Simulation summary

Task: estimate the transition-state theory on HSE06-D3(BJ)//r2SCAN+rVV10 result for PH3 adsorbed on amorphous Al$_{2}$O$_{3}$ with 7.2 OH/nm² (1.11 nm² supercell) (remark: not checked against measurements; includes a surface proton's move; one patch of a glass that a learned potential made; the slab has a lower form).
Answer: Arrhenius activation energy of molecular desorption at 250 °C 0.46 eV, log10 of the rate coefficient for molecular desorption in s⁻¹ at 150 °C 9.2, log10 of the rate coefficient for molecular desorption in s⁻¹ at 250 °C 10.3, log10 of the rate coefficient for molecular desorption in s⁻¹ at 350 °C 11.0 and log10 of the rate coefficient for molecular desorption in s⁻¹ at 450 °C 11.5

Task: estimate the transition-state theory on r2SCAN+rVV10 result for bis(ethylcyclopentadienyl)ruthenium adsorbed on a full inhibitor layer of butanal (bound by butanal → C4H8O*; 0.9 per nm²) on amorphous Si$_{3}$N$_{4}$ surface with 4.3 NH$_{2}$ nm⁻² and 4.3 NH nm⁻² (1.16 nm² supercell) (remark: not checked against measurements; one patch of a glass that a learned potential made; the slab has a lower form; with estimated vibrations).
Answer: Arrhenius activation energy of molecular desorption at 250 °C 0.96 eV, log10 of the pre-exponential factor for molecular desorption in s⁻¹ at 250 °C 18.2, log10 of the rate coefficient for molecular desorption in s⁻¹ at 150 °C 6.8, log10 of the rate coefficient for molecular desorption in s⁻¹ at 250 °C 9.0 and log10 of the rate coefficient for molecular desorption in s⁻¹ at 350 °C 10.5

Q: What does transition-state theory on r2SCAN+rVV10 give for hexamethyldisilazane adsorbed on bare Ru(0001) (1.01 nm² cell)?
A: The Arrhenius activation energy of molecular desorption at 250 °C is 1.04 eV, the log10 of the pre-exponential factor for molecular desorption in s⁻¹ at 250 °C is 17.5, the log10 of the rate coefficient for molecular desorption in s⁻¹ at 150 °C is 5.1, the log10 of the rate coefficient for molecular desorption in s⁻¹ at 250 °C is 7.5, the log10 of the rate coefficient for molecular desorption in s⁻¹ at 350 °C is 9.1 and the log10 of the rate coefficient for molecular desorption in s⁻¹ at 450 °C is 10.2.

Q: What does transition-state theory on optB88-vdW//r2SCAN+rVV10 give for MoF6 adsorbed on clean Co(0001) (0.84 nm² supercell) (remark: not checked against measurements)?
A: The Arrhenius activation energy of molecular desorption at 250 °C is 1.34 eV, the log10 of the rate coefficient for molecular desorption in s⁻¹ at 150 °C is -0.4, the log10 of the rate coefficient for molecular desorption in s⁻¹ at 250 °C is 2.7, the log10 of the rate coefficient for molecular desorption in s⁻¹ at 350 °C is 4.8 and the log10 of the rate coefficient for molecular desorption in s⁻¹ at 450 °C is 6.2.

Q: What does transition-state theory on optB88-vdW//r2SCAN+rVV10 give for Mo(CO)6 adsorbed on a full inhibitor layer of C6H6 (bound by C6H6 → C6H5* + ½ H2; 2.6 per nm²), less one molecule per cell, on clean Mo(110) (1.54 nm² supercell) (remark: not checked against measurements; the adsorbed molecule has taken so much charge that it has all but reacted; with estimated vibrations)?
A: The Arrhenius activation energy of molecular desorption at 250 °C is 4.09 eV, the log10 of the rate coefficient for molecular desorption in s⁻¹ at 150 °C is -29.6, the log10 of the rate coefficient for molecular desorption in s⁻¹ at 250 °C is -20.3 and the log10 of the rate coefficient for molecular desorption in s⁻¹ at 350 °C is -14.0.

Q: What does transition-state theory on optB88-vdW//r2SCAN+rVV10 give for imidazole adsorbed on clean Cu(111) (0.88 nm² supercell) (remark: not checked against measurements)?
A: The Arrhenius activation energy of molecular desorption at 250 °C is 0.76 eV, the log10 of the rate coefficient for molecular desorption in s⁻¹ at 150 °C is 7.4, the log10 of the rate coefficient for molecular desorption in s⁻¹ at 250 °C is 9.2, the log10 of the rate coefficient for molecular desorption in s⁻¹ at 350 °C is 10.4 and the log10 of the rate coefficient for molecular desorption in s⁻¹ at 450 °C is 11.2.

Task: estimate the transition-state theory on optB88-vdW//r2SCAN+rVV10 result for MoO2Cl2 adsorbed on a full inhibitor layer of trimethoxy(propyl)silane (bound by Si(nPr)(OMe)3 → SiC5H13O2* + CH3O*; 1.3 per nm²), less one molecule per cell, on bare C54-TiSi$_{2}$(001) slab (1.57 nm² supercell) (remark: not checked against measurements; the slab has a lower form; with estimated vibrations).
Answer: Arrhenius activation energy of molecular desorption at 400 °C 4.60 eV, log10 of the rate coefficient for molecular desorption in s⁻¹ at 250 °C -26.5, log10 of the rate coefficient for molecular desorption in s⁻¹ at 400 °C -16.6 and log10 of the rate coefficient for molecular desorption in s⁻¹ at 550 °C -10.3

Q: What does transition-state theory on rev-vdW-DF2//r2SCAN+rVV10 give for MoCl5 adsorbed on a full inhibitor layer of butanethiol (bound by BuSH → C4H9S* + H*; 0.8 per nm²) on bare a-HfO$_{2}$ (1.19 nm² supercell) (remark: not checked against measurements; one patch of a glass that a learned potential made; with estimated vibrations)?
A: The Arrhenius activation energy of molecular desorption at 400 °C is 2.15 eV, the log10 of the rate coefficient for molecular desorption in s⁻¹ at 250 °C is -4.0, the log10 of the rate coefficient for molecular desorption in s⁻¹ at 400 °C is 0.7 and the log10 of the rate coefficient for molecular desorption in s⁻¹ at 550 °C is 3.6.